Computed values

Formula	Space group	Theory	Result
tetragonal MoTa<sub>6</sub>	No. 139	r2SCAN meta-GGA	⟨V<sub>Bader</sub>⟩(Ta) 17.6 Å3; ⟨V<sub>Bader</sub>⟩(Mo) 18.1 Å3
orthorhombic Pd<sub>2</sub>Ba<sub>3</sub>As<sub>2</sub>	No. 71	r²SCAN+rVV10	⟨V<sub>Bader</sub>⟩(Ba) 28.6 Å3; ⟨V<sub>Bader</sub>⟩(Pd) 25.3 Å3; ⟨V<sub>Bader</sub>⟩(As) 33.0 Å3
rhombohedral Sc<sub>3</sub>LaNa<sub>4</sub>Se<sub>8</sub>	No. 166	r2SCAN meta-GGA	⟨V<sub>Bader</sub>⟩(Na) 9.7 Å3; ⟨V<sub>Bader</sub>⟩(La) 20.8 Å3; ⟨V<sub>Bader</sub>⟩(Sc) 11.1 Å3; ⟨V<sub>Bader</sub>⟩(Se) 37.3 Å3
cubic BaGe<sub>2</sub>S<sub>5</sub>	No. 227	r²SCAN+rVV10	⟨V<sub>Bader</sub>⟩(Ba) 28.4 Å3; ⟨V<sub>Bader</sub>⟩(Ge) 12.4 Å3; ⟨V<sub>Bader</sub>⟩(S) 31.0 Å3
tetragonal Al<sub>2</sub>NiFe	No. 123	r2SCAN meta-GGA	⟨V<sub>Bader</sub>⟩(Fe) 18.2 Å3; ⟨V<sub>Bader</sub>⟩(Ni) 17.3 Å3; ⟨V<sub>Bader</sub>⟩(Al) 6.0 Å3
hexagonal Ni<sub>8</sub>ZrLaB<sub>2</sub>	No. 191	r2SCAN meta-GGA	⟨V<sub>Bader</sub>⟩(La) 18.9 Å3; ⟨V<sub>Bader</sub>⟩(Zr) 13.4 Å3; ⟨V<sub>Bader</sub>⟩(Ni) 12.3 Å3; ⟨V<sub>Bader</sub>⟩(B) 7.5 Å3
FeRhAu2	P4mm	r2SCAN meta-GGA	⟨V<sub>Bader</sub>⟩(Fe) 10.2 Å3; ⟨V<sub>Bader</sub>⟩(Rh) 15.8 Å3; ⟨V<sub>Bader</sub>⟩(Au) 18.0 Å3
hexagonal LaSi<sub>10</sub>	No. 194	r2SCAN meta-GGA	⟨V<sub>Bader</sub>⟩(La) 21.0 Å3; ⟨V<sub>Bader</sub>⟩(Si) 16.8 Å3